DFT results

Ca4As2Se (space group Fd-3m, no. 227), for T = 600 K
functional: r2SCAN+rVV10
median free path (heat carriers): 23 nm
median speed (heat carriers): 2.0 km/s
median lifetime (heat carriers): 10 ps

CuCoGaO4 (space group Imma, no. 74), for T = 300 K
functional: r2SCAN+U
median free path (heat carriers): 170 nm
median speed (heat carriers): 3.8 km/s
median lifetime (heat carriers): 41 ps